Crystal & Symmetry & Theory & Result \\
\hline
CdHg$_2$SSe$_2$ & Imm2 & Stillinger-Weber (force field) & lowest optical phonon at the zone centre (negative if imaginary) 59.28 cm⁻¹ \\
Ti5WCo4 & P4/mmm & DFT (PBEsol) & lowest optical phonon at the zone centre (negative if imaginary) 56.05 cm⁻¹ \\
ZrPdGe & P6$_3$mc & PET-OMAD-S (machine-learned potential) & lowest optical phonon at the zone centre (negative if imaginary) 110.4 cm⁻¹ \\
normal spinel Mg2SnO4 & Fd-3m & DFT (PBEsol) & lowest optical phonon at the zone centre (negative if imaginary) 145.5 cm⁻¹; mean electronic relative permittivity 3.863; long-wavelength refractive index (mean over directions) 1.965; birefringence (extraordinary less ordinary index) 0.000 \\